rhombohedral LiSbS2 (R-3) by r2SCAN meta-GGA → bulk modulus B 22 GPa
C12H10ClF3O3 (P-1) by r2SCAN+rVV10 → effective mass of electrons 24.00 m₀
hexagonal Ba2CuAuSb2 (P-6m2) by r2SCAN+rVV10 → optical reflectivity R at 450 nm 37 %, optical reflectivity R at 550 nm 49 %, optical reflectivity R at 633 nm 51 %, optical reflectivity R at 650 nm 50 %
NdPtGa (Pnma) by r2SCAN meta-GGA (remark: 4f levels left out) → computed E_g 0.00 eV
monoclinic Cu2ZrTeSeS (C2/m) by r2SCAN meta-GGA → energy above the ground-state hull 64 meV per atom, cohesive energy E_c 4.36 eV/atom, D_calc 5.76 g/cm3, formation energy with SOC -0.815 eV/atom
rhombohedral Zr2TaMo3 (R-3m) by r2SCAN meta-GGA → Drude plasma energy ħΩ_p 4.53 eV, root mean square (RMS) electron velocity on the Fermi surface 4.91 ×10⁵ m/s, product of resistivity and mean free path 13.0 ×10⁻¹⁶ Ω m², minimum plasma energy ħω_p 4.00 eV, Drude plasma energy (maximum over directions) 4.78 eV, ρλ along the most favorable axis 11.9 ×10⁻¹⁶ Ω m²
monoclinic Ra2CdO2Cl2 (C2/m) by r2SCAN+rVV10 → unsigned quadrupole coupling constant (QCC) of O 5.20 MHz, highest O NQR frequency 1.56 MHz, main component V_zz of the EFG tensor at Cl 0.95 ×10²¹ V/m², EFG asymmetry parameter η at the Cl site 0.73, unsigned quadrupole coupling constant (QCC) of Cl 1.87 MHz, highest Cl NQR frequency 1.02 MHz
orthorhombic KTl2ZnF5 (Immm) by r2SCAN meta-GGA → hole effective mass along the c axis 1.3 m₀, hole effective mass along the b axis 2.2 m₀, hole effective mass along the a axis 3.5 m₀
Ba2Cu7Al12 (P-6) by r2SCAN meta-GGA → computed E_g 0.00 eV
tetragonal Ni2Pt3Cu (P4/mmm) by r2SCAN meta-GGA → slope of ln(magnetic moment) vs. ln(volume) 0.84, B 223 GPa
monoclinic PaHf2Se6 (C2/m) by HSE06 hybrid DFT → computed E_g 0.80 eV
orthorhombic ThOs2B2 (Fddd) by r2SCAN meta-GGA → average atomic basin volume of thorium from Bader analysis 21.0 Å³, average atomic basin volume of osmium from Bader analysis 18.7 Å³, average atomic basin volume of boron from Bader analysis 8.7 Å³
orthorhombic nickel disilicide (Cmce) by r2SCAN meta-GGA → C11 280 GPa, C12 98.1 GPa, C13 100 GPa, C22 296 GPa, C23 108 GPa, C33 298 GPa
tetragonal YRh2P2 (P4/nmm) by r2SCAN meta-GGA → ε″ (interband, 0.5 eV) 40, ε″ (interband, 0.75 eV) 29, ε″ (interband, 1 eV) 20, ε″ (interband, 1.25 eV) 18, ε″ (interband, 1.5 eV) 18, ε″ (interband, 2 eV) 16
triclinic C4H6N4O3S2 (P-1) by r2SCAN+rVV10 → hole mass 17° off the (010) normal 5.9 m₀, hole effective mass m_h* at 12° from [100] 20 m₀, effective hole mass along a direction tilted 5° from the normal to the a–b plane 45 m₀
YAm2O6 (Immm) by r2SCAN meta-GGA → ε″ (interband, 3 eV) 2.7, ε″ (interband, 5 eV) 5.4